First-principles data

*SiH2F → *SiH2 + *F over Mo(111)
functional: harmonic transition-state theory on optB88-vdW//rev-vdW-DF2
remark: the same calculation in rev-vdW-DF2 missed its lab check on barriers
base-10 logarithm of the forward reaction rate constant in s⁻¹ at 200 °C: 9.1
base-10 logarithm of the forward reaction rate constant in s⁻¹ at 300 °C: 9.8
base-10 logarithm of the forward reaction rate constant in s⁻¹ at 400 °C: 10.3
log10 of the backward rate constant in site⁻¹ s⁻¹ at 300 °C and unit coverages: 7.4

elementary step cyclo[CH2CH2CH2CHCH]* → cyclo[CH2CH2CHCHCH]* + H* on the Ru(10-11) surface
functional: harmonic transition-state theory on RPBE//rev-vdW-DF2
base-10 logarithm of the forward reaction rate constant in s⁻¹ at 200 °C: 9.3
base-10 logarithm of the forward reaction rate constant in s⁻¹ at 300 °C: 9.9
base-10 logarithm of the forward reaction rate constant in s⁻¹ at 400 °C: 10.3
log10 of the backward rate constant in site⁻¹ s⁻¹ at 300 °C and unit coverages: 7.7
log10 γ at 300 °C, γ = reaction probability per gas-surface collision: -3.4